Computed values

Sc2Co3Ga in P-3m1, no. 164 was studied in r²SCAN, where its maximum local magnetic moment equals 1.10 Bohr magnetons, its μ_0M equals 0.00 T, its magnitude of the spin polarization at the Fermi level equals 0.00 % and its energetic preference for ferromagnetism over the lowest-lying alternative ordering equals -53 meV per magnetic atom.
Mn3Co12Ir17B in P3m1, no. 156 was studied in r²SCAN (remark: the magnetic order is undecided), where its maximum local magnetic moment equals 3.84 Bohr magnetons, its μ_0M equals 0.00 T, its magnitude of the spin polarization at the Fermi level equals 0.00 % and its energetic preference for ferromagnetism over the lowest-lying alternative ordering equals -43 meV per magnetic atom.
Al7TiV7BO28 in P1, no. 1 was studied in HSE06 (remark: the magnetic order is undecided), where its maximum local magnetic moment equals 1.43 Bohr magnetons, its μ_0M equals 0.17 T and its energetic preference for ferromagnetism over the lowest-lying alternative ordering equals 0.0 meV per magnetic atom.
Within r²SCAN, Nb2VO6 in P4_2/mnm, no. 136 is found to have a maximum local magnetic moment of 1.89 Bohr magnetons, a μ_0M of 0.00 T and an energetic preference for ferromagnetism over the lowest-lying alternative ordering of -15.5 meV per magnetic atom.
Within r2SCAN+U, Ba15AgCu8W8O48 in Pmm2 (remark: the magnetic order is undecided) is found to have a maximum local magnetic moment of 0.74 Bohr magnetons, a μ_0M of 0.01 T and an energetic preference for ferromagnetism over the lowest-lying alternative ordering of -18.6 meV per magnetic atom.
Nb2MnCo5B2 in P4/mbm, no. 127 was studied in r²SCAN, where its maximum local magnetic moment equals 3.29 Bohr magnetons, its μ_0M equals 0.84 T, its magnitude of the spin polarization at the Fermi level equals 58 % and its energetic preference for ferromagnetism over the lowest-lying alternative ordering equals 33 meV per magnetic atom.
Fe3B2 in P4/mbm, no. 127 was studied in r²SCAN, where its maximum local magnetic moment equals 2.67 Bohr magnetons, its μ_0M equals 1.90 T, its magnitude of the spin polarization at the Fermi level equals 32 % and its energetic preference for ferromagnetism over the lowest-lying alternative ordering equals 125 meV per magnetic atom.
Within r²SCAN, Ca2CuO3 in Immm, no. 71 is found to have a maximum local magnetic moment of 0.48 Bohr magnetons, a μ_0M of 0.00 T and an energetic preference for ferromagnetism over the lowest-lying alternative ordering of -84.5 meV per magnetic atom. In experiments on it, the ordered moment is 0.1 μB (for Cu, approximate value).